Within CAM-B3LYP, SiS<sub>2</sub> in Pna2<sub>1</sub> is found to have a calculated smallest direct gap of 7.320 eV.
MgZnO2 in P3m1 (+1% biaxial strain in the (0001) plane) was studied in DFT-LDA, where its volume equals 11.6 Å³ per atom.
Within r2SCAN meta-GGA, α-Ti in P63/mmc is found to have a resistivity times mean free path, ρλ (in the basal plane) of 13.08 10⁻¹⁶ Ω m² and a resistivity times mean free path, ρλ (along c) of 10.50 10⁻¹⁶ Ω m².
In<sub>3</sub>GaP<sub>3</sub>As in Cm was studied in GW (G0W0 from r2SCAN), where its calculated smallest direct gap equals 1.136 eV.